Simulation summary

Within PBEsol, Pd2AgAu (P2/m) is found to have a bulk modulus of 175 GPa. Mn₄FeNi₃ (Fmm2, orthorhombic) was studied in MACE-MPA-0 (machine-learned potential), where its bulk modulus equals 123 GPa. Within PBEsol, AlGa₅N₆ (R3, rhombohedral) is found to have a bulk modulus of 191 GPa. CdIrF₆ (R3̄, rhombohedral) was studied in SevenNet-l3i5 (machine-learned potential), where its bulk modulus equals 16 GPa. Within HSE06, Pd₂PtSn (P4/mmm, tetragonal) is found to have a bulk modulus of 183 GPa. LuMgTi₄Co₆ (I4/mmm, tetragonal) was studied in PET-OMat-S (machine-learned potential), where its bulk modulus equals 131 GPa. NaAlSe₂ (I4̄2d, tetragonal) was studied in PET-OMAD-S (machine-learned potential), where its bulk modulus equals 29 GPa. Within optPBE-vdW, LiThNTe (R3̄m, rhombohedral) is found to have a bulk modulus of 66 GPa. Within SevenNet-l3i5 (machine-learned potential), Sr₂TiO₃F₂ (P4/nmm, tetragonal) is found to have a bulk modulus of 90 GPa. Within PBEsol, IrNi4 (I4/m) is found to have a bulk modulus of 252 GPa. HgIn₂PbCl₄ (C2/m, monoclinic) was studied in PET-OMAD-S (machine-learned potential), where its bulk modulus equals 20 GPa. Within PBEsol, Sc₂SnSe (R3̄m, rhombohedral) is found to have a bulk modulus of 78 GPa. Within PET-MAD-S 1.6 (machine-learned potential), ordered Ga₂.₅Al₀.₅N₂P (P3m1, trigonal) is found to have a bulk modulus of 139 GPa. SrSF (C2/m) was studied in PBEsol, where its bulk modulus equals 52 GPa. Within SevenNet-0 (machine-learned potential), ordered Ba₂InAl₀.₅Ga₀.₅O₅ (Imm2, orthorhombic) is found to have a bulk modulus of 97 GPa. Within PET-OMat-S+D3(BJ) (machine-learned potential), B4PAsSb2 (R3m) is found to have a bulk modulus of 121 GPa. Zn2AsBr (P-4m2) was studied in PBEsol, where its bulk modulus equals 46 GPa. Within MACE-MPA-0 (machine-learned potential), W₅Fe (P4/mmm, tetragonal) is found to have a bulk modulus of 323 GPa. Ta₂NbMoP₄ (P3m1, trigonal) was studied in PBEsol, where its bulk modulus equals 216 GPa. AgAlSn (F4̄3m, cubic) was studied in PET-OMat-S (machine-learned potential), where its bulk modulus equals 64 GPa. Within PBEsol, LaY2NO2 (P-3m1) is found to have a bulk modulus of 156 GPa. TlIrTe₂ (P3̄m1, trigonal) was studied in SG4, where its bulk modulus equals 57 GPa. GaAl₅As₆ (Pmm2, orthorhombic) was studied in PBEsol, where its bulk modulus equals 72 GPa. Nb3Ru6MnFe2 (Immm) was studied in PBEsol, where its bulk modulus equals 242 GPa.